Calculated properties

1. Ni<sub>2</sub>Te<sub>2</sub>Tl(103) [I4/mmm]: r2SCAN surface energy 0.3 J m⁻²
2. CaCO3 [P-1], (-111) surface: r2SCAN surface energy 0.4 J m⁻² [lab value: CaCO3 (R-3c): surface energy 0.23 J/m² (single crystal, 298 K)]
3. Al<sub>2</sub>MgSe<sub>4</sub>(10-1) [Pm]: r2SCAN+rVV10 (remark: may be polar) surface energy 0.5 J m⁻²
4. ordered In<sub>0.5</sub>Al<sub>0.5</sub>N(010) [Pna2<sub>1</sub>]: r2SCAN surface energy 1.9 J m⁻²
5. HN<sub>3</sub>Si<sub>2</sub>(11-20) [P6<sub>3</sub>/m]: r2SCAN+rVV10 surface energy 2.4 J m⁻²
6. Li12Hf5Ni2Cu25 [Amm2], (001) surface, no spin: r2SCAN surface energy 0.4 J m⁻²
7. ordered W<sub>0.5</sub>Mo<sub>0.5</sub>Re<sub>2</sub>C<sub>2</sub>(10-13) [P-6m2]: r2SCAN surface energy 3.8 J m⁻²
8. Cr<sub>5</sub>La<sub>5</sub>O<sub>14</sub>(001) [C2/c]: r2SCAN+U surface energy 1.4 J m⁻²